Compound, Symmetry, System, Functional, Remark, Result
TaW3Rh2, "Cmmm, No. 65", -, DFT-HSE06, doubtful: it includes the strain energy of another functional's geometry, formation enthalpy -0.15 eV per atom
CdGa4As4S, "R3m, No. 160", -, PET-OMAD-S (machine-learned potential), -, V/N 23.1 Å³ per atom
TiNb2RuN4, "P-3m1, No. 164", lattice parameters set to TiMo2RuN4 values, DFT-PBEsol, -, "ρab (phonon-limited, 300 K) 59.82 micro-ohm cm; c-axis electron-phonon resistivity at 300 K 171.1 micro-ohm cm; λe-ph 1.158; electron mean free path at 300 K 2.012 nm"
D019 Fe3Ga, "P63/mmc, No. 194", "ε_[0001] = +1.6%, uniaxial", HISS, doubtful, strain-induced change in total energy 2.849 meV atom⁻¹; σ_uniaxial (tensile > 0) 4.047 GPa
TaS2IBr, "P-1, No. 2", -, r2SCAN+D3(BJ)-ATM, -, V/N 26.8 Å³ per atom
CMo2, "P-3m1, No. 164", -, r2SCAN+SOC, -, V/N 12.5 Å³ per atom
AgAl5, "P2/m, No. 10", -, WC, -, V/N 16.4 Å³ per atom
CrRh4CuGa2, "P4/mmm, No. 123", at 2.5 gigapascals, PET-OMat-S (machine-learned potential), -, V/N 13.4 Å³ per atom
BaHfN2O8, C2/m, -, DFT-r2SCAN, -, formation enthalpy -1.41 eV per atom
PtLi2Cu4, I4/mmm, on the lattice of PtAu2Cu4, DFT-r2SCAN, -, average nearest-neighbour interatomic distance 2.628 Å; ⟨d⟩ from the Li site to its 10 NNs 2.648 Å
CsPbSbBr6, "P312, No. 149", -, DFT-r2SCAN, -, formation enthalpy -1.24 eV per atom
Sc2PdAg, "P4/mmm, No. 123", -, DFT-PBEsol, without LO-TO splitting, highest Γ-point phonon frequency 250 cm⁻¹
Be3ZnSe4, "P-43m, No. 215", at 10 gigapascals, DFT-HSE06, -, lowest Γ-point phonon frequency excluding acoustic modes (imaginary reported as negative) 100.6 cm⁻¹
Li2GaAlO4, "I-4, No. 82", -, DFT (LDA), -, V/N 10.0 Å³ per atom
Sn2Ge5Si, "P3m1, No. 156", "ε_[0001] = -3%, uniaxial", DFT-r2SCAN, without LO-TO splitting, highest Γ-point phonon frequency 394 cm⁻¹
CsCuSe, "Cmcm, No. 63", "ε_[100] = +1.2%, uniaxial", PBE0+SOC, -, lowest Γ-point phonon frequency excluding acoustic modes (imaginary reported as negative) 22.50 cm⁻¹